Ti at the (221)[1-10] Σ9 STGB of bcc W, substituting for W, 1.11 solute atoms per nm² by PBEsol + Landauer transport (remark: the same calculation in r2SCAN missed its lab check on pure metals' clean boundaries; may not be converged) → RA_doped − RA_clean 0.040 fΩ m², specific resistance (resistance × area) 1.72 fΩ m², electron reflection coefficient R (mean) 61.2 %, Landauer–Büttiker conductance per unit area 0.3560 ×10¹⁵ S/m²
Mo-doped Σ3 (112)[1-10] symmetric tilt grain boundary of fcc Cu, substituting for Cu, 3.19 solute atoms per nm² by PBEsol + Landauer transport (remark: the same calculation in r2SCAN missed its lab check on pure metals' clean boundaries; what a magnetic solute adds depends strongly on the functional; the functionals differ on the solute's moment; may not be converged; its magnetic state is unsure) → RA_doped − RA_clean 0.998 fΩ m², specific resistance (resistance × area) 1.10 fΩ m², electron reflection coefficient R (mean) 55.4 %, Landauer–Büttiker conductance per unit area 0.5030 ×10¹⁵ S/m²